First-principles data

Copper-site palladium in Ni4Cu4Zn (I4/mmm) (1 in 12) was studied in SOGGA, where its density of states within about 0.4 eV of the Fermi level equals 1.069 states/eV per atom.

Within r2SCAN, a neutral Zn vacancy (site 1 of 5) in RhZn15 (P312) (48-atom cell) is found to have a density of states within about 0.4 eV of the Fermi level of 0.240 states/eV per atom.

HfZrTi3N5 (R3m) was studied in r2SCAN, where its density of states within about 0.4 eV of the Fermi level equals 0.378 states/eV per atom.

Au2Ag2GaSn7 (P1) (far pair) was studied in PBEsol, where its density of states within about 0.4 eV of the Fermi level equals 0.428 states/eV per atom and its interaction energy of the pair (negative for attraction) equals -0.032 eV.